Simulation summary

a single adatom of Co on Mo(110) with one quarter of its top-layer sites taken by Ti was studied in transition-state theory on RPBE with r2SCAN+rVV10's prefactor (remark: not checked against measurements; functionals disagree on its spin; the added element's arrangement is assumed), where its single-path hopping rate in the most favorable direction at 25 °C equals 53 s⁻¹, its single-path hopping rate in the most favorable direction at 100 °C equals 7400 s⁻¹, its single-path hopping rate in the most favorable direction at 250 °C equals 2.1e+06 s⁻¹ and its single-path hopping rate in the most favorable direction at 400 °C equals 4.8e+07 s⁻¹.

As_N at an a-type edge threading dislocation in hexagonal aluminum nitride (AlN) (P63mc, no. 186) (Burgers vector 1/3⟨11-20⟩, line along [0001], glide plane (1-100), core structure: 4 ring, one defect per 10.0 Å of line) was studied in r2SCAN (remark: this method missed its lab check in Si; the clean core has a lower form, which was corrected for; the core shifts or is rebuilt, so it depends on the defects' spacing), where its defect–dislocation binding energy at E_F = E_V + 0.56 eV, positive for attraction equals 5.99 eV and its defect–dislocation binding energy at E_F = E_V + 3.09 eV, positive for attraction equals 4.61 eV.

Within r2SCAN+rVV10 with HSE06 band edges, Ce substituting for Mo (CeMo) in rhombohedral molybdenum disulfide (remark: such peaks were too low in GaN; not checked against measurements) is found to have an emission peak energy for radiative electron capture in charge state -1 of 0.87 eV.

Within HSE06 on r2SCAN geometries, a metal with a share of the trapped electrons at an O vacancy holding one H (charge -1; with two electrons trapped on metals) in amorphous In-Ga oxide (In:Ga = 1:5) (remark: such values missed their lab check; a learned potential made the glass; some sites may ionize in a larger cell; some sites aren't minima in HSE06; some sites include a lasting rearrangement of the glass; most sites are probably less stable than at charge +1) is found to have a ⁷¹Ga QCC magnitude (C_Q), avg. of 42 sites where the metal is Ga of 22.9 MHz, a min abs(C_Q) of ⁷¹Ga for 42 sites with Ga as that atom of 6.4 MHz, a highest gallium-71 quadrupolar coupling magnitude C_Q across 42 sites where the atom is gallium of 43.9 MHz, a site-to-site variation (1σ) in the magnitude of the ⁷¹Ga nuclear quadrupole coupling constant C_Q among 42 gallium sites of 6.6 MHz, a site-averaged size of the nuclear quadrupole coupling constant C_Q of ⁷¹Ga over 25 sites with 3 O neighbors of 23.9 MHz and a mean absolute value of the quadrupole coupling C_Q of ⁷¹Ga at the 9 sites bonded to 3 O atoms and 1 H atoms of 22.7 MHz.

Within PBEsol, the band of the antisymmetric Si-H stretch of SiH2 bonded to two O (one mode per cell) at the reacting site after the step O-SiH2(NEt2)* + H2O → O-SiH2(OH)* + HNEt2 (earlier: SiH2(NEt2)2 binds at O-H and loses NEt2 as HNEt2) on amorphous InGaZnO4 with 6.9 OH per nm² (1.2 nm² cell) (remark: such values missed their lab check in r2SCAN+rVV10; one small patch, and a learned potential made the glass; the product may have lower forms) is found to have a harmonic normal-mode frequency of 2030 cm^-1.

Within LC-ωPBE-D3(BJ)/SMD//B3LYP-D4, aqueous Si-N scission with H2F3⁻ as the etching species (Si(CH3)(NH2)2-NHSiH3 cluster for SiCN) (3 additional explicit H₂O, etchant at 1 mol L⁻¹, associative reaction path) (remark: this method missed its lab check; the change with temperature is unreliable; probably overstates the barrier, as another protonated group would leave first; ωB97M-V's Si-N barriers are far below those from measured etch rates) is found to have a common logarithm of the transition-state theory (TST) rate per bond per second in 1 molar etchant at 80 °C of 7.0.

solid Zn(C11H11N2)2 (C11H11N2 has SMILES Cc1cc(C)c(-c2ccccn2)[n-]1) (molecular crystal, space group P-1, Z = 4 in the primitive cell) was studied in r2SCAN+rVV10//rev-vdW-DF2 (remark: the same calculation in rev-vdW-DF2 missed its lab check on differences between like compounds), where its E_sub (no ZPE or thermal corrections) equals 162.5 kJ/mol and its ΔH_sub(298 K) estimated as ΔE_static − 2RT equals 157.6 kJ/mol.

the reactant complex of the gas-phase ligand exchange B(CH3)3 + Si(CH3)3(N(CH3)2) → B(CH3)2(N(CH3)2) + Si(CH3)4 (spin singlet) was studied in ωB97X-D3(BJ), where its r(Si–C) for the bond made in the reaction equals 3.25 Å and its Mayer bond order of the Si–C bond formed in the reaction equals 0.03.

the gas-phase dissociative electron attachment e⁻ + Ti(MeCp)H3 → Ti(MeCp)H2⁻ + H was studied in r2SCAN-D4//ωB97X-D3(BJ) (remark: not checked against measurements), where its thermochemical threshold E_th(0 K) equals 1.57 eV.

a bilayer of GaSe-type GaInS2 (S-Ga-In-S from the bottom) on SnS2 sliding from AbC AbbA to AbC BccB stacking (stacking notation starts at the bottom, capitals mark anions, common in-plane lattice imposed on the layers) was studied in LDA (remark: not checked against measurements), where its peak interlayer shear stress (out of AbC AbbA stacking) equals 430 MPa.

lone strontium atom on a free-standing one-layer 1T-PtSe2 membrane with two Se vacancies, one in each face and as near each other as possible (at the first-order saddle point of the penetration path) was studied in r2SCAN+rVV10, where its distance of the atom from the monolayer mid-plane equals 1.29 Å, its Bader effective charge of Sr, positive for electron loss equals 1.51 e, its Sr magnetic moment (Hirshfeld) equals 0.01 Bohr magnetons, its total magnetization equals 0.0 Bohr magnetons, its shortest Sr-Pt distance equals 2.84 Å and its sheet deformation energy equals 2.61 eV.

the gas-phase dissociative ionization e⁻ + Zr(OMe)3(OSiMe3) → Zr(OMe)3 + OSiMe3⁺ (rearranged) + 2 e⁻ was studied in ωB97M-V//ωB97X-D3(BJ) (remark: not checked against measurements), where its thermochemical threshold E_th(0 K) equals 11.63 eV.

Within HSE06 on r2SCAN geometries, an In atom (bonded to 6 O at 2.11 to 2.44 Å) in a-In-Ga-O (cation ratio In:Ga = 1:1) (defect-free, melt-quenched sample 7) (remark: such values missed their lab check, which had only other elements; a learned potential made the glass) is found to have a nuclear quadrupole interaction constant C_Q(¹¹⁵In) of 223 MHz.

the homogeneous gas-phase protolytic reaction between RhCl3 and PH3 producing Rh(PH2)Cl2 and HCl was studied in ωB97M-V//ωB97X-D3(BJ) (remark: this method missed its lab check on activation energies; the saddle lies below the separated products; a ground state's spin is unsure), where its activation enthalpy ΔH‡ at 298 K for the singlet pathway from isolated reactants equals -81.8 kJ/mol.

Within HSE06 on r2SCAN geometries, an In atom (bonded to 5 O at 2.03 to 2.26 Å) in amorphous In-Ga-Zn oxide (In:Ga:Zn = 3:2:1) (defect-free, quenched sample 4) (remark: such values missed their lab check, which had only other elements; a learned potential made the glass) is found to have a nuclear quadrupole interaction constant C_Q(¹¹⁵In) of 218 MHz.

Si–N bond cleavage by aqueous H2PO4⁻ in the silicon nitride cluster model Si(NH2)(OH)2-N(SiH3)2 (3 additional explicit H₂O, etchant at 1 mol L⁻¹, associative reaction path) was studied in r2SCAN-D4/SMD//B3LYP-D4 (remark: this method missed its lab check), where its G(product complex) − G(separated reactants) at 25 °C equals -22.2 kJ/mol.